First-principles data

When neutral Te(Ga) in Ga2Te5 (#12) (35-atom cell) is calculated with r2SCAN+D3(BJ), the mean outward displacement of first-shell atoms from the defect site is 0.265 Å and the max. displacement of host atoms is 0.371 Å. We ran r2SCAN+D3(BJ) on neutral V(Se) (site 2 of 4) in NbW2ReSe8 (#44) (24-atom cell) and found that its mean outward displacement of first-shell atoms from the defect site is -0.058 Å and its max. displacement of host atoms is 0.081 Å. When neutral V(Mo) (site 3 of 3) in TaMo3Se6Te2 (#1) (24-atom cell) is calculated with r2SCAN+rVV10, the mean outward displacement of first-shell atoms from the defect site is 0.007 Å and the max. displacement of host atoms is 0.409 Å. We ran DFT-r2SCAN on neutral V(Mg) (site 2 of 2) in Mg3Hf2TaN6 (#12) (36-atom cell) and found that its mean outward displacement of first-shell atoms from the defect site is 0.092 Å and its max. displacement of host atoms is 0.126 Å. We ran DFT-r2SCAN on neutral Zn(Pd) in SrPdNiZn (#160) (32-atom cell) and found that its mean outward displacement of first-shell atoms from the defect site is -0.032 Å and its max. displacement of host atoms is 0.067 Å. We ran DFT-r2SCAN on neutral V(Nb) in Hf2TaNbC4 (#166) (32-atom cell) and found that its mean outward displacement of first-shell atoms from the defect site is 0.073 Å and its max. displacement of host atoms is 0.075 Å. We ran DFT-r2SCAN on neutral V(Pd) (site 2 of 5) in HfPd14Ag (#123) (32-atom cell) and found that its mean outward displacement of first-shell atoms from the defect site is -0.025 Å and its max. displacement of host atoms is 0.042 Å. When a neutral Mn vacancy (site 1 of 3) in Mn5O8 (R-3m) (26-atom cell) is calculated with DFT-r2SCAN, the mean outward displacement of first-shell atoms from the defect site is 0.168 Å and the max. displacement of host atoms is 0.180 Å. We ran DFT-r2SCAN on neutral V(Pt) (next to 4 Ni and 8 Pt) in Pt6PdNi (#123) (32-atom cell) and found that its mean outward displacement of first-shell atoms from the defect site is -0.077 Å and its max. displacement of host atoms is 0.082 Å. We ran DFT-r2SCAN on neutral V(Si) in HfGe2SiO8 (#6) (48-atom cell) and found that its mean outward displacement of first-shell atoms from the defect site is 0.261 Å and its max. displacement of host atoms is 0.430 Å. When neutral Zr(Pd) in ZrPdIn2 (#123) (32-atom cell) is calculated with DFT-r2SCAN, the mean outward displacement of first-shell atoms from the defect site is 0.117 Å and the max. displacement of host atoms is 0.118 Å. We ran DFT-r2SCAN on a neutral Ga-on-As antisite (site 2 of 4) in GaAl2As2Sb (P1) (48-atom cell) and found that its mean outward displacement of first-shell atoms from the defect site is -0.032 Å and its max. displacement of host atoms is 0.115 Å. When neutral V(C) (next to 6 Ta) in TaWC (#164) (48-atom cell) is calculated with DFT-r2SCAN, the mean outward displacement of first-shell atoms from the defect site is 0.015 Å and the max. displacement of host atoms is 0.017 Å. We ran DFT-r2SCAN on neutral v(V) (site 4 of 4) in V15Ru (#221) (32-atom cell) and found that its mean outward displacement of first-shell atoms from the defect site is -0.128 Å and its max. displacement of host atoms is 0.167 Å. When neutral V(Ni) in NiSiP2 (#115) (32-atom cell) is calculated with DFT-r2SCAN, the mean outward displacement of first-shell atoms from the defect site is -0.003 Å and the max. displacement of host atoms is 0.034 Å. We ran DFT-r2SCAN on neutral V(In) in ScTi2InC (#123) (30-atom cell) and found that its mean outward displacement of first-shell atoms from the defect site is 0.009 Å and its max. displacement of host atoms is 0.190 Å. We ran DFT-r2SCAN on neutral Al(Sb) in Al6As5Sb (#25) (72-atom cell) and found that its mean outward displacement of first-shell atoms from the defect site is -0.054 Å and its max. displacement of host atoms is 0.265 Å. We ran DFT-PBEsol on a neutral Al vacancy (site 1 of 2) in Ga4Al3As7 (C2) (28-atom cell) and found that its mean outward displacement of first-shell atoms from the defect site is -0.292 Å and its max. displacement of host atoms is 0.348 Å. When neutral V(F) (site 6 of 6) in Ag3SbF12 (#2) (32-atom cell) is calculated with DFT-PBEsol, the mean outward displacement of first-shell atoms from the defect site is 0.307 Å and the max. displacement of host atoms is 1.414 Å. When neutral V(Hg) in Cd2HgZnTe4 (#6) (32-atom cell) is calculated with DFT-r2SCAN, the mean outward displacement of first-shell atoms from the defect site is -0.235 Å and the max. displacement of host atoms is 0.282 Å. When a neutral Mo vacancy (site 2 of 2) in Nb5Mo3 (P4/mmm) (32-atom cell) is calculated with DFT-r2SCAN, the mean outward displacement of first-shell atoms from the defect site is -0.019 Å and the max. displacement of host atoms is 0.032 Å. When neutral V(Sb) in Ca4Au3Sb (#139) (32-atom cell) is calculated with DFT-r2SCAN, the mean outward displacement of first-shell atoms from the defect site is -0.019 Å and the max. displacement of host atoms is 0.284 Å. We ran DFT-r2SCAN on a neutral B-on-As antisite in Ta3B2As (P63/mmc) (36-atom cell) and found that its mean outward displacement of first-shell atoms from the defect site is -0.140 Å and its max. displacement of host atoms is 0.142 Å. When neutral V(Zr) (20-fold site) in ZrCuAl2 (#12) (36-atom cell) is calculated with DFT-r2SCAN, the mean outward displacement of first-shell atoms from the defect site is -0.007 Å and the max. displacement of host atoms is 0.107 Å.